When Al5In2 (space group C2/m, no. 12) (+1% biaxial strain in the (100) plane, other dimensions held) is calculated with DFT (LDA), the D(E) averaged from about 0.2 eV below to about 0.2 eV above EF is 0.394 states/eV per atom, the elastic strain energy is 1.130 meV per atom and the mean in-plane normal stress in the tension-positive convention is 1.203 GPa.
When MoReS4 (space group P-6m2, no. 187) is calculated with DFT-r2SCAN, the D(E) averaged from about 0.2 eV below to about 0.2 eV above EF is 0.562 states/eV per atom.